First-principles data

Task: estimate the r²SCAN+rVV10 result for atomic F adsorbed on hydroxylated wurtzite ZnO(10-10), with 3.0 terminal OH, 3.0 bridging OH and 3.0 H2O per nm² (adsorbate loading of 0.75 per nm²) (remark: a self-trapped state could be lower; the gap nearly closes, so it's sensitive to the cell and method).
Answer: net charge of the adsorbed species by Bader partitioning -0.77 e, adsorbate-induced shift of the vacuum level 0.53 eV and absolute value of the Hirshfeld magnetic moment on the adsorbate 0.03 μB

Q: What does r²SCAN on r²SCAN+rVV10 geometries give for an unsupported (100) thin film of I41/amd anatase TiO2 with a thickness of 3 metal-atom layers (nothing adsorbed on either face) (remark: not checked against measurements; these methods wrongly put other TiO2 phases below rutile)?
A: The parent-crystal energy referenced to the bulk P42/mnm rutile phase is -42.5 meV per cation.

Q: What does ωB97M-V/SMD//B3LYP-D4 with 12 explicit outer waters plus a DLPNO-CCSD(T) correction found without them give for Cl⁻ coordination to aqueous [AuCl(H2O)3]²⁺ forming [AuCl2(H2O)2]⁺ and releasing H2O (remark: the same calculation in ωB97M-V/SMD missed its lab check; the method's mean absolute error on like measurements is 2.3 log units)?
A: The common logarithm of the equilibrium binding constant at 25 °C is 10.1.

Q: What does B3LYP-D4/C-PCM with no outer waters give for [WO3(C2H4NO2)(OH)]²⁻ in aqueous solution (distorted octahedral, singlet, ligand bound by 1 amine N and 1 carboxyl O; ligand, in any protonation state: glycinate)?
A: The harmonic wavenumber of the highest-frequency mode is 3823 cm⁻¹.

Q: What does B2GP-PLYP-D3(BJ)//ωB97X-D3(BJ) give for gaseous RuH2Cl (name: chlorodihydridoruthenium) (remark: not checked against measurements; a species has a lower, rearranged form)?
A: The vertical IP is 8.75 eV, the vertical electron affinity is 1.47 eV and the EA_adiab is 2.35 eV.

Q: What does r2SCAN give for S on N's site next to interstitial H in wurtzite GaN (space group P63mc) (charge 0, Cs symmetry, atom: the defect's H, with 3 Ga as neighbours)?
A: The single-atom spring constant k_max along the stiffest direction with all other atoms clamped is 13.0 eV/Å², the second-largest eigenvalue of the single-atom Hessian (all other atoms frozen) is 6.63 eV/Å², the lowest eigenvalue of the single-atom Hessian (all other atoms frozen) is 5.24 eV/Å² and the H − D isotopic difference in harmonic zero-point vibrational energy (ZPVE) is 79 meV.

Q: What does LC-ωPBE give for an O₂Ge-back-bonded Ge dangling bond near the GeO2/Ge(001) interface of model 2 (1.1 Å into the amorphous GeO2 from interface 1, total charge 0, reaction: Ge• + H2 → Ge-H + H) (remark: one path at one site in one model; not checked against measurements)?
A: The forward barrier height is 1.08 eV.

Task: estimate the rev-vdW-DF2 result for an ordered monolayer of the thiol C6H6S (R-SH → RS* + ½ H2, R = phenyl) on clean W(110) (molecules packed at 3.54 per nm², 1 to a cell) (remark: this kind of calculation missed its lab check; such tilts were far too large).
Answer: chain tilt θ_t away from the perpendicular to the surface 46 deg